Simulation summary

HSE06 run on V3WSi2C6 (P3m1) finished: N(E) within ~0.4 eV of E_F = 0.303 states/eV per atom
r2SCAN run on Ga3AlAs4 (Cm) finished: E_form = -0.49 eV atom⁻¹
r2SCAN run on AlIn (Pmma) finished: calculated band gap E_g = 0.00 eV
HSE06 run on cubic NbV4Rh (F-43m), -3% uniaxial strain along [001] finished: calculated band gap E_g = 0.00 eV